Simulation summary

Task: estimate the rev-vdW-DF2//r²SCAN+rVV10 result for the reaction Hf(NEtMe)4 → Hf(NEtMe)3* + NEtMe* (Hf(NEtMe)4 = tetrakis(ethylmethylamido)hafnium) on a-WO₃ surface (4.1 OH nm⁻²) representing the native oxide of tungsten (1.46 nm² cell) (remark: r2SCAN+rVV10 missed its lab check on barriers; from a constrained structure, not a true saddle; one patch of a glass that a learned potential made).
Answer: activation barrier from the adsorbed state 0.22 eV and E_TS − E(separated reactants) -1.35 eV

Task: estimate the HSE06 result for interstitial H next to interstitial O in α-Al2O3 in R-3c (charge 0, spin 1/2, about C1 symmetry, nucleus: O with 4 Al at 1.83 to 2.04 Å, 3.81 Å from the atom with the most spin) (remark: this charge is never the stable one).
Answer: isotropic part of the ¹⁷O hyperfine tensor -12.6 MHz, A_dip(¹⁷O) (A∥ = A_iso + 2A_dip) -4.26 MHz, ¹⁷O nuclear quadrupole coupling e²Qq/h 2.54 MHz, asymmetry parameter of the electric-field-gradient (EFG) tensor 0.61, net unpaired spin inside the atomic Voronoi polyhedron 0.022 electrons and local s-channel spin population (PAW-sphere projection) 0.002 electrons

Q: What does RPBE//rev-vdW-DF2 give for the dissociation of adsorbed CHCN into adsorbed CH and CN on the Al-terminated RuAl(100) surface?
A: The activation energy (E_a) relative to the adsorbed reactant state is 2.21 eV.

Task: estimate the CCSD(T)//ωB97X-D3(BJ) result for the gas-phase ion-pair formation e⁻ + AlMe2(NHMe) → AlMe(NHMe)⁺ + CH3⁻ + e⁻ (remark: not checked against measurements).
Answer: thermochemical reaction threshold ΔE(0 K) 9.85 eV